Simulation summary

| crystal | case | theory | density of states within about 0.2 eV of the Fermi level [states/eV per atom] |
|---|---|---|---|
| calcium monosilicide (CaSi) | film, in (001) orientation,, slab thickness of about 8 Å | PBEsol | 0.488 |